hcp Ru in P6₃/mmc, substitutional Rh (Rh_Ru) by DFT-r2SCAN (remark: the same calculation in PBEsol missed its lab check) -> algebraically smallest eigenvalue of Pij, the elastic dipole tensor (positive if the crystal expands) 0.2 eV, second-largest principal component of the elastic dipole tensor (positive if the defect expands the lattice) 0.2 eV, largest principal value of the elastic dipole tensor (positive for lattice expansion) 0.6 eV
B1 MgO, Sc on the Mg site (Sc_Mg), in its lowest form at each charge by DFT-HSE06 (remark: the supercell may bias an open shell's anisotropy; not checked against measurements) -> lowest principal value of the force dipole tensor at defect charge q = 0 (positive when it dilates the crystal) 4.8 eV, intermediate principal elastic dipole component, charge 0 (sign convention: positive = expansive) 7.5 eV, P1 in the 0 charge state (elastic dipole principal values ordered P1 ≥ P2 ≥ P3, positive for dilatation of the crystal) 7.5 eV
beta-N₄Si₃, P on the N site (P_N), in its lowest form at each charge by DFT-r2SCAN (remark: not checked against measurements) -> lowest principal value of the elastic dipole tensor for q = +2, EF = E_VBM (positive = expansive) -0.9 eV, median eigenvalue of Pij for q = +2 and EF = Ev (positive = lattice expansion) 29.6 eV, largest eigenvalue of the defect force-dipole tensor at charge +2, with the Fermi level at the valence band edge (positive when the defect expands the lattice) 29.6 eV
hexagonal GaN, interstitial Ti atom (Tiᵢ), in the lowest form on its migration path by DFT-r2SCAN (remark: the supercell may bias an open shell's anisotropy; not checked against measurements) -> lowest principal value of the elastic dipole tensor for q = +2, EF = E_VBM (positive = expansive) 10.9 eV, median eigenvalue of Pij for q = +2 and EF = Ev (positive = lattice expansion) 22.6 eV, largest eigenvalue of the defect force-dipole tensor at charge +2, with the Fermi level at the valence band edge (positive when the defect expands the lattice) 22.6 eV
zinc-blende GaAs in F-43m, interstitial W, in its lowest form at each charge by DFT-r2SCAN -> lowest principal value of the elastic dipole tensor for q = +1, EF = E_VBM (positive = expansive) 3.7 eV, median eigenvalue of Pij for q = +1 and EF = Ev (positive = lattice expansion) 3.7 eV, largest eigenvalue of the defect force-dipole tensor at charge +1, with the Fermi level at the valence band edge (positive when the defect expands the lattice) 6.1 eV
diamond cubic Si, lattice vacancy complexed with an interstitial F atom (V_Si–Fᵢ), in its lowest form at each charge by DD-r²SCAN -> lowest principal value of the elastic dipole tensor for q = +1, EF = E_VBM (positive = expansive) -2.7 eV, median eigenvalue of Pij for q = +1 and EF = Ev (positive = lattice expansion) -2.7 eV, largest eigenvalue of the defect force-dipole tensor at charge +1, with the Fermi level at the valence band edge (positive when the defect expands the lattice) 8.4 eV
4H-CSi in P6₃mc, N on the C site complexed with an interstitial O atom (N_C–Oᵢ), in its lowest form at each charge by DD-r²SCAN (remark: not checked against measurements) -> lowest principal value of the elastic dipole tensor for q = -1, EF = E_VBM (positive = expansive) 9.4 eV, median eigenvalue of Pij for q = -1 and EF = Ev (positive = lattice expansion) 10.1 eV, largest eigenvalue of the defect force-dipole tensor at charge -1, with the Fermi level at the valence band edge (positive when the defect expands the lattice) 12.3 eV
diamond (C), interstitial K atom (Kᵢ), in the lowest form on its migration path by DFT-HSE06 (remark: a doubtful electronic state; the same calculation in r2SCAN missed its lab check) -> lowest principal value of the elastic dipole tensor for q = +1, EF = E_VBM (positive = expansive) 18.2 eV, median eigenvalue of Pij for q = +1 and EF = Ev (positive = lattice expansion) 18.2 eV, largest eigenvalue of the defect force-dipole tensor at charge +1, with the Fermi level at the valence band edge (positive when the defect expands the lattice) 119.6 eV
monoclinic HfO₂, interstitial H atom complexed with an interstitial N atom (Hᵢ–Nᵢ), in its lowest form at each charge by DFT-HSE06 (remark: not checked against measurements) -> lowest principal value of the elastic dipole tensor for q = +2, EF = E_VBM (positive = expansive) 5.1 eV, median eigenvalue of Pij for q = +2 and EF = Ev (positive = lattice expansion) 7.3 eV, largest eigenvalue of the defect force-dipole tensor at charge +2, with the Fermi level at the valence band edge (positive when the defect expands the lattice) 12.4 eV
α-Co, lattice vacancy (V_Co) by RPBE (remark: this method missed its lab check) -> algebraically smallest eigenvalue of Pij, the elastic dipole tensor (positive if the crystal expands) -4.1 eV, second-largest principal component of the elastic dipole tensor (positive if the defect expands the lattice) -4.1 eV, largest principal value of the elastic dipole tensor (positive for lattice expansion) -3.2 eV
bixbyite In₂O₃ in Ia-3, Si on the In site complexed with a native O interstitial (Si_In–Oᵢ), in its lowest form at each charge by DD-r²SCAN (remark: the supercell may bias an open shell's anisotropy; not checked against measurements) -> lowest principal value of the elastic dipole tensor for q = +2, EF = E_VBM (positive = expansive) -10.6 eV, median eigenvalue of Pij for q = +2 and EF = Ev (positive = lattice expansion) -4.1 eV, largest eigenvalue of the defect force-dipole tensor at charge +2, with the Fermi level at the valence band edge (positive when the defect expands the lattice) 4.2 eV
zinc-blende SiGe in F-43m, interstitial N, an ordered alloy, in the lowest form on its migration path by DFT-HSE06 (remark: not checked against measurements) -> lowest principal value of the elastic dipole tensor for q = -1, EF = E_VBM (positive = expansive) -0.4 eV, median eigenvalue of Pij for q = -1 and EF = Ev (positive = lattice expansion) 2.1 eV, largest eigenvalue of the defect force-dipole tensor at charge -1, with the Fermi level at the valence band edge (positive when the defect expands the lattice) 9.2 eV